formula & case & functional & remark & core-level N 1s binding energy (from the vacuum level of the adsorbate-free surface, calibrated to one measured line) [eV] & core-level N 1s binding-energy shift (relative to the substrate's own line) [eV] \\
\hline
(0001) surface of β-Si$_{3}$N$_{4}$ with NH$_{2}$ and NH coverages of 6.0 and 6.0 nm⁻² & N atom (in AlClH2N; bonded to 2 H and Al; accepting an H bond from N, donating an H bond to N) of the adsorbed product of the step N-AlMeCl* + NH3 → N-AlCl(NH2)* + CH4 (earlier: AlMe2Cl monomer binds at N-H and loses Me as CH4), 0.67 nm⁻² coverage & PBEsol ΔSCF on r2SCAN+rVV10 geometries & its lab check passed, but had no case like this; the product may have lower forms & 401.04 & 0.49 \\